First-principles data

A Pt-on-Ge substitution (Pt_Ge) in orthorhombic GeSe was studied in DD-RSH-CAM, where its r_min(Pt–Se), charge state q = 0 equals 2.45 Å, its displacement of Pt from the lattice site in charge state 0 equals 1.50 Å, its r_min(Pt–Se), charge state q = -2 equals 2.46 Å and its displacement of Pt from the lattice site in charge state -2 equals 1.13 Å.